Computed values

[scalar-relativistic ωB97M-V] isolated neutral Na–Re atom pair, lowest-lying state found, measured from the free-atom dissociation limit (remark: not checked against measurements; lacks spin-orbit coupling, which matters here): E_int at R = 2.6 Å = 0.152 eV
[r²SCAN+rVV10//rev-vdW-DF2] MoBr3 (P63/mcm) (remark: not checked against measurements; has imaginary modes; open d shells are described poorly without a U): Gibbs energy of formation, harmonic approximation, 200 °C, Br2 pressure 1 bar, from solid Mo = -0.710 eV atom⁻¹, Gibbs energy of formation, harmonic approximation, 300 °C, Br2 pressure 1 bar, from solid Mo = -0.653 eV atom⁻¹, Gibbs energy of formation, harmonic approximation, 400 °C, Br2 pressure 1 bar, from solid Mo = -0.597 eV atom⁻¹
[one-shot HSE06 on r²SCAN+rVV10 orbitals and geometries] vacuum-separated Hf0.5Zr0.5O2 (001) slab containing 5 cation planes and constructed from the antipolar orthorhombic structure (space group Pbca), indexed with a = 10.0 Å, b = 5.2 Å, c = 5.1 Å, alternating Hf/Zr layers, no adsorbates (remark: not checked against measurements; the k-mesh can miss a band edge): ionization energy averaged over both surfaces = 7.83 eV, electron affinity referenced to the mean vacuum level of the two surfaces = 2.72 eV, calculated band-gap energy (counting any surface states) = 5.10 eV
[DD-PBE0 on HSE06 geometries] quartz (SiO2) (P3221), As_Si–Al_Si center, charge -1, spin 1/2, about C1 symmetry, nucleus: Si with 4 O at 1.61 to 1.62 Å, 3.12 Å from the atom with the most spin (remark: this charge is never the stable one): Voronoi spin population of the atom = 0.003 electrons